Within r2SCAN+rVV10, a single Mn adatom at a square-microfacet (A-type) step on the Ag(111) surface (remark: this method missed its lab check on metal adatoms; the adatom is metastable, as it's lower once it enters or rearranges the surface) is found to have an adsorption energy at the step foot, relative to the free atom (negative = bound) of -2.749 eV.